Calculated properties

Calculations on rhombohedral BaTiO3 in R3m with PBE yield a calculated smallest direct gap of 3.054 eV. In the lab, BaTiO3 (P4mm) shows a smallest direct gap of 3.05 eV (298 K, optical absorption).
Calculations on AlTa2IrCo8 intermetallic in Cm with PBE yield a ΔEf of -0.23 eV/atom.
Calculations on a sheet of Zr2S3Se with PBE+SOC yield an E_vac − E_CBM of 5.27 eV.
With PBEsol0, we obtain for CuPt-ordered GaAlAs2 in R3m (-0.75% uniaxial strain along [0001]) (remark: doubtful: the k-mesh, or the interpolation on it, may be too coarse) a calculated smallest direct gap of 2.196 eV.
Calculations on Al3PAs2 in Imm2 with PBE yield a bulk modulus K of 72 GPa.
With MACE-MPA-0 (machine-learned potential), we obtain for TiSi3O8 in Fmm2 a cell volume per atom of 19.6 Å3/atom.
With revPBE, we obtain for InBAs2 in P-4m2 (remark: doubtful) a DOS near EF (about ±0.2 eV) of 0.045 states/eV per atom.
Calculations on cubic PbTiO3 in Pm-3m (started as Pmmm) with PBE yield a volumetric mass density of 8.080 g/cm³, an average nearest-neighbor distance ⟨dNN⟩ of 2.146 Å, an a-axis lattice constant of 3.964 Å and a smallest separation between any lead atom and another atom of 2.803 Å. In experiments on it, a = 3.96 Å (cubic perovskite). In experiments on PbTiO3 (perovskite, P4mm), the density is 8.014 g/cm³ (from unit-cell volume).
Calculations on Cu2WS2Se2 in P2 (+1.5% uniaxial strain along [010]) with B3LYP yield a calculated energy band gap of 2.24 eV.
With r²SCAN+rVV10, we obtain for ordered Si0.5Ge0.5 in P6_3/mmc (remark: doubtful) a DOS near EF (about ±0.2 eV) of 0.317 states/eV per atom.
Calculations on IrFeCTe in Pmn2_1 with PBEsol yield a DOS near EF (about ±0.2 eV) of 0.590 states/eV per atom and a largest on-site spin moment of 1.303 μB.
With PBEsol, we obtain for ordered Mg0.75Cd0.25O in Cm a volumetric mass density of 4.226 g/cm³, an average nearest-neighbor distance ⟨dNN⟩ of 2.058 Å, an a-axis lattice constant of 10.73 Å, a unit-cell parameter b of 3.580 Å, a cell parameter along the c axis of 10.77 Å and a conventional unit-cell parameter β of 108.7 deg.
Calculations on InBSb2 in P-4m2 with PBE+D4 yield a cell volume per atom of 25.9 Å3/atom.
With PBEsol, we obtain for Ti3TaAl8 intermetallic in Imm2 (+1% biaxial strain in the (010) plane) a cell volume per atom of 15.8 Å3/atom.
Calculations on Fe2PtPdNi8 in P2/m with EAM (force field) (remark: without LO-TO splitting) yield a highest-frequency Γ mode without LO–TO splitting of 300 cm^-1.
With WC, we obtain for ordered Mg0.75Zn0.25F2 in Immm (remark: doubtful: it includes the strain energy of another functional's geometry) a configurational energy (Cmmm ordering taken as zero) of 0.102 meV atom⁻¹.
Calculations on zinc blende SnC in F-43m with r²SCAN yield a ΔEf of 0.70 eV/atom.
With PBE+D3(BJ), we obtain for CuPt-ordered In0.5Ga0.5As (remark: without LO-TO splitting) a highest-frequency Γ mode without LO–TO splitting of 251 cm^-1.
Calculations on barium titanium tin oxide (Ba2TiSnO6) in P4/mmm (+2% uniaxial strain along [001], other dimensions held) with MACE-MPA-0 (machine-learned potential) yield an elastic strain energy of 4.013 meV atom⁻¹ and a uniaxial stress (tension positive) of 4.490 GPa.
Calculations on a freestanding sheet of Ge2PBr with LDA yield an IP of 5.75 eV.
With r²SCAN, we obtain for TiTaNb2Rh4 intermetallic in Amm2 (remark: doubtful: it includes the strain energy of another functional's geometry) a ΔEf of -0.57 eV/atom.
Calculations on ordered Sc0.5In0.5N in C2/c with PET-MAD-S 1.6 (machine-learned potential) yield a cell volume per atom of 11.9 Å3/atom.
Calculations on half-Heusler ScAuSn in F-43m with PBEsol yield a polycrystalline Poisson's ratio ν (Hill average) of 0.301, a longitudinal wave velocity of the polycrystalline aggregate of 4.209 km/s, a transverse sound velocity vt of the polycrystalline aggregate of 2.246 km/s and a θD from the mean sound velocity of 265.9 K.
Calculations on ordered W0.25Mo0.75Te2 in Pmm2 (+2% biaxial strain in the (010) plane) with HSE06@PBE yield a calculated smallest direct gap of 1.221 eV.